Simulation summary

Within transition-state theory on ωB97M-V//r2SCAN+rVV10, the reaction C10H23OSi* + H* → C10H24OSi at a full inhibitor layer of (dimethylamino)dimethyl(octyl)silane (bound by SiMe2(nOct)(NMe2) + H* → SiC10H23* + C2H7N; 2.7 per nm²) on amorphous Al2O3 with 7.2 OH/nm² (1.11 nm² of surface per supercell) (remark: r2SCAN+rVV10 missed its lab check on layers' densities and losses; crowded by its periodic images; one patch of a glass that a learned potential made; the loss may only thin the layer; the slab has a lower form) is found to have a log10 of the net rate per site in s⁻¹ at 150 °C, ignoring competing reactions of -3.4, a log10 of the net rate per site in s⁻¹ at 250 °C, ignoring competing reactions of 1.3, a log10 of the net rate per site in s⁻¹ at 350 °C, ignoring competing reactions of 4.5 and a log10 of the net rate per site in s⁻¹ at 450 °C, ignoring competing reactions of 6.7.